cubic ordered Ba0.5Sr0.5TiO3 (Fm-3m), (001) plane strained biaxially by +1.5%; rigid-ion Morse (force field); strain energy 3.833 meV atom⁻¹; mean in-plane stress (negative in compression) 3.214 GPa
Pt2Ni2GeSi3 (Pm), +1.6% biaxial strain in the (001) plane; PET-OMat-S (machine-learned potential); strain energy 5.053 meV atom⁻¹; mean in-plane stress (negative in compression) 3.508 GPa
beta-indium(II) selenide, (0001) plane strained biaxially by -0.8%; PBE+D3(BJ); strain energy 0.926 meV atom⁻¹; mean in-plane stress (negative in compression) -0.620 GPa
tetragonal Li4SrSe2I2 (P4/mmm), +2% axial strain in the [110] direction; PET-OMAD-S (machine-learned potential); strain energy 1.403 meV atom⁻¹; applied uniaxial stress (σ > 0 for tension) 0.843 GPa
trigonal CsKHfF6 (P3m1), (0001) plane strained biaxially by -1.2%; PET-OMat-S (machine-learned potential); strain energy 0.696 meV atom⁻¹; mean in-plane stress (negative in compression) -0.492 GPa
rhombohedral ordered AlP0.5As0.5 (R3m), (0001) plane strained biaxially by -2%; GFN1-xTB (tight binding); strain energy 8.092 meV atom⁻¹; mean in-plane stress (negative in compression) -3.119 GPa
orthorhombic BiSbSe3 (Pnma), -1% axial strain in the [010] direction; PBE+D3(BJ); strain energy 0.545 meV atom⁻¹; applied uniaxial stress (σ > 0 for tension) -0.639 GPa
monoclinic ordered Ge0.75Si0.25O2 (P2), [001], [010] shear strain component = +1.5%; PBE; strain energy 0.839 meV atom⁻¹; shear component of the stress tensor 2.014 GPa
tetragonal ordered Mg0.5Zn0.5O (P4/mmm), -3% axial strain in the [110] direction; PET-OMat-S (machine-learned potential); strain energy 5.054 meV atom⁻¹; applied uniaxial stress (σ > 0 for tension) -5.640 GPa
ZrTiSi2 (Pmn21), -2.4% biaxial strain in the (001) plane; MACE-MPA-0 (machine-learned potential); strain energy 20.05 meV atom⁻¹; mean in-plane stress (negative in compression) -8.461 GPa
Cs3CuO (P63/mmc), +1% uniaxial strain along [1-100]; PBEsol; strain energy 0.107 meV atom⁻¹
monoclinic nickel diphosphide (C2/c), (100) plane strained biaxially by -1.6%; LDA; strain energy 10.67 meV atom⁻¹; mean in-plane stress (negative in compression) -7.831 GPa
zincblende hafnium monocarbide, -1.2% axial strain in the [111] direction; SevenNet-l3i5+D3(BJ) (machine-learned potential); strain energy 1.015 meV atom⁻¹; applied uniaxial stress (σ > 0 for tension) -1.690 GPa
orthorhombic Ru2RhCo (Pmm2), (001) plane strained biaxially by +1%; PET-OMat-S (machine-learned potential); strain energy 3.875 meV atom⁻¹; mean in-plane stress (negative in compression) 4.623 GPa
SnSi3Ge4 (Pmm2), -4.5% biaxial strain in the (001) plane; r2SCAN; strain energy 46.64 meV atom⁻¹; mean in-plane stress (negative in compression) -7.386 GPa
trigonal ordered W0.75Mo0.25SSe (P3m1), (0001) plane strained biaxially by -3%; PBE+D3(BJ); strain energy 29.99 meV atom⁻¹; mean in-plane stress (negative in compression) -8.916 GPa
GeBi2Te4, free-standing 2D crystal, +1% in-plane biaxial strain; PBE; strain energy 1.312 meV atom⁻¹; average in-plane stress (tensile positive) 0.940 N/m
monoclinic ordered Sn0.5Ge0.5Si2N4 (Pm), +1.5% axial strain in the [001] direction; PBEsol; strain energy 1.465 meV atom⁻¹; applied uniaxial stress (σ > 0 for tension) 2.946 GPa
rhombohedral K2CaC2O6 (R-3m), (10-10) plane strained biaxially by -1%; MACE-MPA-0 (machine-learned potential); strain energy 0.772 meV atom⁻¹; mean in-plane stress (negative in compression) -0.855 GPa
rhombohedral ordered HgS0.6Se0.4 (R3m), (0001) plane strained biaxially by -1%; MACE-MPA-0+D3(BJ) (machine-learned potential); strain energy 1.291 meV atom⁻¹; mean in-plane stress (negative in compression) -0.755 GPa
cubic strontium titanium oxide (Pm-3m), +0.75% axial strain in the [111] direction; optB88-vdW; strain energy 0.600 meV atom⁻¹; applied uniaxial stress (σ > 0 for tension) 2.117 GPa
ordered HfS0.75Te0.75Se0.5, free-standing 2D crystal, -1% in-plane biaxial strain; PBE; strain energy 2.308 meV atom⁻¹; average in-plane stress (tensile positive) -0.634 N/m
monoclinic GeSi5 (C2/m), +1% axial strain in the [010] direction; GFN1-xTB (tight binding); strain energy 0.833 meV atom⁻¹; applied uniaxial stress (σ > 0 for tension) 1.166 GPa
In4AsN3 (P-43m), +1.5% uniaxial strain along [111]; GFN1-xTB (tight binding); strain energy 0.611 meV atom⁻¹; applied uniaxial stress (σ > 0 for tension) 0.695 GPa